formula, space group, case, method, result
Sc₆Ga₂CN₇, R3̄m, middle dopant–dopant configuration, PBEsol, theoretical energy of the lowest unoccupied state relative to the highest occupied state 0.000 eV
YAlSi (yttrium aluminum silicide), Cmcm, "(110) slab, t_film = 14.9 Å", LDA, vacuum work function 4.2 eV
AlBr₃ (aluminum bromide), C2/m, "atomically thin sheet, 3 ML", r2SCAN+rVV10, EA 2.9 eV
BeHgZnTe₃ (beryllium mercury zinc telluride), Cm, -, r²SCAN, "theoretical direct gap E_g,dir 1.347 eV"